Computed values

Q: What does HSE06 give for Cu2HgGeSeS3 (Cm)?
A: The calculated Eg^dir is 1.02 eV, the calculated band gap including spin-orbit coupling is 1.01 eV, the crystallographic density Dx is 5.70 g/cm^3 and the formation energy ΔEcp relative to the most competing phases is 12 meV atom⁻¹.